Computed values

formula; space group; system; theory; remark; formation energy [eV/atom]; experimental value
orthorhombic NbRh6TiTl4; Cmmm; -; r2SCAN+SOC; doubtful: it includes the strain energy of another functional's geometry; -0.2; -
AsS2; P-3m1; -; SCAN+rVV10; -; -0.1; -
tetragonal Al4FeRh2; I4/mmm; -; r2SCAN-L; -; -0.7; -
Au2Sn; Fm-3m; -; DFT-PBEsol; -; 0.0; -
orthorhombic ordered PbHgS1.5Te0.5; Pmmm; -; DFT-PBEsol; -; -0.2; -
YTaIr2Sb2; Pmn21; -; PET-MAD-S 1.6 (machine-learned potential); -; -0.8; -
trigonal OSe2Tl6; P-3m1; -; MS2; doubtful: it includes the strain energy of another functional's geometry; -0.4; -
monoclinic Al7Co2Mn2; C2/m; -; BEEF-vdW; doubtful; -0.3; -
monoclinic indium bismuthide; P2/m; P2/m site ordering, fraction of unlike pairs = 50%; MS0; doubtful: it includes the strain energy of another functional's geometry; 0.0; -
trigonal AlMoN2; P-3m1; -; PET-OMat-S (machine-learned potential); -; -0.8; -
Cr3Pd7; C2/m; spins ferromagnetic; DFT-PBEsol; -; 0.0; -
rhombohedral CsNa2P; R-3m; -; DFT (LDA); doubtful: it includes the strain energy of another functional's geometry; -0.3; -
cubic AuErZn4; F-43m; -; DFT-PBEsol; -; -0.3; -
HfTiV2Ge2; Cmcm; -; DFT (LDA); doubtful: it includes the strain energy of another functional's geometry; -0.6; -
L12 Rh3Ta; Pm-3m; -; DFT-HSE06; -; -0.8; -
tetragonal AlO8Ta2Ti; I-4; -; DFT-r2SCAN; -; -3.1; -
Cd8S6TeSe; Pm; -; DFT-PBEsol; -; -0.6; -
Cu2CdGeSeS3; P1; -; DFT (LDA); doubtful: it includes the strain energy of another functional's geometry; -0.4; -
trigonal C2Hf3NbSi2; P-3m1; P-3m1 site ordering, fraction of unlike pairs = 0%; WC; doubtful: it includes the strain energy of another functional's geometry; -0.8; -
tetragonal AgCaMg2Si; I4mm; -; DFT-PBEsol; -; -0.3; -
hexagonal lanthanum fluoride; P6_3/mmc; -; SevenNet-0 (machine-learned potential); -; -4.1; LaF3 (P-3c1): formation enthalpy = -4.488 eV/atom
rhombohedral BiSc2Se; R3m; -; MS1; -; -1.1; -
tetragonal NbNi2Si4Zr; P4mm; -; DFT (LDA); doubtful: it includes the strain energy of another functional's geometry; -0.7; -
orthorhombic molybdenum diphosphide; Cmc2_1; -; DFT-HSE06; doubtful: it includes the strain energy of another functional's geometry; -0.6; -
monoclinic CCr2Sc2Si2; C2/m; -; DFT-r2SCAN; -; -0.6; -
tetragonal FeGaRh2; P4/mmm; -; RPA@PBEsol; doubtful: it includes the strain energy of another functional's geometry; -0.5; -
orthorhombic C4Ge2Pb3Sn3; Pmm2; -; DFT-r2SCAN; -; 0.9; -
cubic Bi4Cu3La3; I-43d; -; MACE-MPA-0 (machine-learned potential); -; -0.7; -
orthorhombic Sn5Zn3; Pmmm; -; DFT-PBEsol; -; 0.1; -
tetragonal Co2CrNPt; P4/mmm; -; SevenNet-l3i5 (machine-learned potential); -; -0.2; -
tetragonal As2CaZn2; P4/nmm; -; SevenNet-0 (machine-learned potential); -; -0.5; -
hexagonal Au5Li; P-62m; -; TM; -; -0.2; -